Calculated properties

crystal; system; functional; remark; log10 of the Ru(0001)/SiOCH uptake rate ratio at 150 °C; log10 of the Ru(0001)/SiOCH uptake rate ratio at 250 °C; log10 of the Ru(0001)/SiOCH uptake rate ratio at 350 °C
bare Ru(0001) versus methylated amorphous SiO2 (a model of SiOCH), with 2.8 Si-CH3 and 1.4 OH per nm²; "initial uptake of RuO4 after the inhibitor iodoethane (100 Pa; a layer with a one-molecule gap in each cell wherever it stays), under 10 Pa of precursor"; transition-state theory on optB88-vdW//r2SCAN+rVV10 (no better than guessing on published processes); "r2SCAN+rVV10 missed its lab check on sticking probabilities; first steps on ideal surfaces, not a film's selectivity; one patch of a glass that a learned potential made; the slab may have a lower form; this approach missed its lab check on selectivity; uptake on Ru(0001) may be too high; uptake on SiOCH may be too low"; 12.0; 10.5; 9.5